According to HSE06 on r2SCAN geometries, an O atom (bonded to 1 In, 2 Ga and 1 Zn; 2.70 Å from the defect) at interstitial H (charge -1; as H on metal; nearest metals Ga at 1.6 Å, Zn at 1.8 Å, Ga at 2.9 Å, In at 3.0 Å and Ga at 3.2 Å) in amorphous InGaZnO4 (remark: such values missed their lab check; a learned potential made the glass; usually not the lowest form at this charge) has a C_Q (e²qQ/h) of ¹⁷O of -2.75 MHz.